DFT-PBE predicts that a neutral germanium vacancy defect in SrPd2Ge2 in I4/mmm (25-atom cell) has a density of states N(E) averaged over approximately EF ± 0.4 eV of 0.523 states/eV per atom. LAK gives Pd2Pt2Si3Ge in Pm a density of states N(E) averaged over approximately EF ± 0.4 eV of 0.245 states/eV per atom.